First-principles data

SiOCH model surface of methylated a-SiO2 (2.8 Si-CH3/nm², 1.4 OH/nm²), butylphosphonic acid adsorbed, at a gas pressure of 10 Pa, in a 1.45 nm² simulation cell; transition-state theory on HSE06-D3(BJ)//r2SCAN+rVV10 (remark: not checked against measurements; one patch of a glass that a learned potential made; the slab may have a lower form); log10 of the equilibrium fractional coverage by the intact molecule, ignoring reactions (250 °C): -3.0